With HSE06 (relaxed in HSE06), we obtain for oxygen vacancy, low-density amorphous InGaZnO4, 5.24 g/cc (structure 7, 168 atoms per cell, EF = EC, μ = ½E(O2)) (remark: a learned potential made the glass; not checked against measurements; corrected for the glass's own relaxation; a lower path may be missing) a lowest formation energy plus long-range migration barrier (charge +2) of 4.03 eV.
Calculations on interstitial H in amorphous In-Ga-Zn-O with an In:Ga:Zn atomic ratio of 1:2:1 (structure 1, 171 atoms per cell, EF = EC, μ = ½E(H2)) with DD-PBE0 (remark: a learned potential made the glass; the activation energy is too high, to judge by measurements) yield a lowest formation energy plus long-range migration barrier (charge +1) of 0.94 eV.
Calculations on vacant O site in amorphous In–Ga oxide (In:Ga = 1:2) (averaged over samples, Fermi level at EC, chemical potential from ½O2) with DFT-r2SCAN (remark: a learned potential made the glass; not checked against measurements) yield a lowest formation energy plus long-range migration barrier (charge +2) of 3.59 eV.
With DFT-HSE06, we obtain for an O vacancy in amorphous Ga2O3 (180-atom sample no. 1, Fermi level at the conduction band minimum, against ½O2) (remark: a learned potential made the glass; not checked against measurements; the highest saddle's energy is only estimated) a lowest formation energy plus long-range migration barrier (charge +2) of 5.66 eV.